## NbTaLi₂O₆ [No. 15]
DFT (PBE) results
remark: doubtful
conduction-band effective mass: 3.01 m_0

## Zn₃Cd₃Mg₂O₈ [No. 156]
DFT (LDA) results
remark: doubtful: the gap is so narrow that the bands may be inverted
conduction-band effective mass: 0.11 m_0